Simulation summary

When a single Au adatom at a B step (with a triangular microfacet) of Hf(0001) is calculated with RPBE, the adatom energy at the step bottom relative to the terrace is -0.129 eV. We ran DFT (PBEsol) on a lone Ru adatom at a square-microfaceted A step on Pd(111) (remark: the adatom is metastable, as it's lower once it enters or rearranges the surface) and found that its adatom energy at the step bottom relative to the terrace is -1.269 eV. We ran RPBE on a single Mn adatom at a close-packed step on the V(110) surface (remark: functionals disagree on its spin) and found that its adatom energy at the step bottom relative to the terrace is -0.437 eV. When a lone Pd adatom at a square-microfaceted A step on Cu(111) is calculated with r2SCAN+rVV10, the adatom energy at the step bottom relative to the terrace is -0.880 eV. We ran DFT (PBEsol) on a single Ir adatom at a B-type step on Ir(111) with 50% Co in the edge row, at every other site (remark: the adatom is metastable, as it's lower once it enters or rearranges the surface; the added element's arrangement is assumed) and found that its adatom energy at the step bottom relative to the terrace is -1.045 eV. We ran RPBE on a lone Zn adatom at a square-microfaceted A step on Rh(111) and found that its adatom energy at the step bottom relative to the terrace is -0.718 eV. We ran DFT (PBEsol) on Al/Al(111), single adatom at an A-type step with alternating Al and Sb edge atoms (remark: the adatom is metastable, as it's lower once it enters or rearranges the surface; the added element's arrangement is assumed) and found that its adatom energy at the step bottom relative to the terrace is -0.519 eV. When a lone Au adatom at a square-microfaceted A step on Mg(0001) is calculated with r2SCAN+rVV10 (remark: the adatom is metastable, as it's lower once it enters or rearranges the surface), the adatom energy at the step bottom relative to the terrace is -0.930 eV. When a single Bi adatom at a B step (with a triangular microfacet) of Ti(0001) is calculated with DFT (PBEsol), the adatom energy at the step bottom relative to the terrace is -0.455 eV. We ran r2SCAN+rVV10 on a lone Sb adatom at a square-microfaceted A step on Au(111) and found that its adatom energy at the step bottom relative to the terrace is -0.812 eV. We ran r2SCAN+rVV10 on a lone Pt adatom at a square-microfaceted A step on Ni(111) and found that its adatom energy at the step bottom relative to the terrace is -1.315 eV.